hexagonal MgZrTe$_{2}$ (#194) by PET-OMat-S (machine-learned potential) -> ΔH$_{f}$ -0.80 eV atom⁻¹
tetragonal Co$_{2}$AgCu$_{2}$ (#107) by DFT-r2SCAN -> ΔH$_{f}$ 0.15 eV atom⁻¹
cubic HfSi (#216) by MACE-MPA-0 (machine-learned potential) -> ΔH$_{f}$ 0.50 eV atom⁻¹ [experiment: HfSi (Pnma): formation enthalpy -142.26 kJ/mol, or -0.73719 eV/atom]
tetragonal Ta$_{2}$V$_{2}$NbCr$_{7}$Mo$_{4}$ (#121) by SevenNet-l3i5 (machine-learned potential) -> ΔH$_{f}$ -0.02 eV atom⁻¹
cubic VSi$_{4}$ (#229) by mBEEF -> ΔH$_{f}$ 0.17 eV atom⁻¹
BaPdZn3 (Pm-3m) by LDA+SOC -> ΔH$_{f}$ -0.29 eV atom⁻¹
V2Se3SH2 (R3m) by r²SCAN+D3(BJ) -> ΔH$_{f}$ -0.65 eV atom⁻¹
trigonal Ni$_{2}$InSn$_{2}$ (#156) by OFR2 -> ΔH$_{f}$ -0.11 eV atom⁻¹